Calculated properties

* Ag₀.₂Cu₁.₈ZnSnS₄ (I4̄2m, tetragonal), random alloy: HSE06 calculated band gap 1.14 eV
* Al₀.₆₃₁Ga₀.₃₆₉P (F4̄3m, cubic), random alloy: HSE06 calculated band gap 2.27 eV
* Be₀.₈₇₅Zn₀.₁₂₅SiN₂ (Pna2₁, orthorhombic), random alloy: HSE06 calculated band gap 6.39 eV
* niobium tetratelluride (NbTe₄) (P4/mcc, tetragonal): r2SCAN+rVV10 calculated band gap 0.00 eV [expt.: band gap 0 eV (metallic, no gap)]